alpha-GaN, Mo substituting for Ga (MoGa), lowest-energy configuration for each charge state; HSE06 (remark: not checked against measurements); minimum eigenvalue of the elastic dipole tensor P(q = +3), electron chemical potential at the VBM (positive for a defect that expands the host): 3.4 eV; P_2 (principal elastic dipole components ordered P_1 ≤ P_2 ≤ P_3, positive = expansive), q = +3, E_F = E_VBM: 13.2 eV; P_max(q = +3, E_F = E_VBM), largest eigenvalue of the elastic dipole tensor (positive = expansion): 13.2 eV